Computed values

formula, space group, system, method, remark, largest spin moment on one atom [μB]
NiTl2OsO6, Fm-3m, -, r2SCAN, not the ground state, 1.739
wolframite-type FeVO4, P2/c, "(001)-oriented surface, 7.1 Å film", HSE06, not the ground state, 4.079